Cu in fcc Ir (at the Σ3 (112)[1-10] STGB), 1.38 solute atoms per nm² | PBEsol (remark: the same calculation in r2SCAN missed its lab check) | E_seg at the most stable site (reference: most stable site in bulk Ir, negative = bound): -0.20 eV